DFT results

Formula	Case	Functional	Remark	Result
addition RuO4(g) + Si2H6(g) → RuO2(SiH3O)2(g)	-	ωB97M-V on a saddle from the learned potential OrbMol-v2	not checked against measurements; DFT didn't confirm this saddle	saddle-point electronic energy on the singlet PES relative to the reactant asymptote 72.4 kJ mol⁻¹
the gas-phase oxidative addition RhCl3 + H2 → RhH2Cl3	-	ωB97M-V on a saddle from the learned potential OrbMol-v2	not checked against measurements; DFT didn't confirm this saddle; a ground state's spin is unsure; a far lower saddle may exist	electronic energy of the transition state for step 1 of 2 on the singlet pathway relative to the separated reactants -2.7 kJ mol⁻¹
the gas-phase reaction SiCl(CH3)3 + Si(OCH3)(OSiH3)3 → Si(CH3)3(OSi(OSiH3)3) + CH3Cl	second reactant: a molecular model of a methoxy group; surface modeled: silica	ωB97M-V on a saddle from the learned potential OrbMol-v2	not checked against measurements; DFT didn't confirm this saddle	electronic energy of the transition state for step 1 of 2 on the singlet pathway relative to the separated reactants 105.0 kJ mol⁻¹
bimolecular oxidative-addition reaction between Ru(CH2CHCHCH2)(CO)2(g) and H2(g) producing RuH2(CH2CHCHCH2)(CO)2(g)	-	PBE0-D3(BJ) on a saddle from the learned potential OrbMol-v2	not checked against measurements; DFT didn't confirm this saddle	electronic energy of the transition state for step 2 of 2 on the singlet pathway relative to the separated reactants -62.8 kJ mol⁻¹